Calculated properties

- low-density a-InGaZnO4 model with ρ = 5.24 g·cm⁻³, Zn atom (neighbours O at 1.95, 1.99 and 2.03 Å; H at 1.65 Å; nearest metal Ga at 2.74 Å; 1.65 Å from the defect) at an O vacancy holding one H (charge -1; as H on metal; the missing O was bonded to 2 Ga and 1 Zn; nearest metals Ga at 1.4 Å, Ga at 1.4 Å, Zn at 1.9 Å, Ga at 3.8 Å and In at 3.8 Å): DFT-r2SCAN (remark: such values missed their lab check; a learned potential made the glass; metals trap two of the electrons, and in HSE06 such forms are almost never as stable as charge +1) ⁶⁷Zn NMR quadrupolar coupling parameter C_Q 15.7 MHz, EFG tensor asymmetry 0.85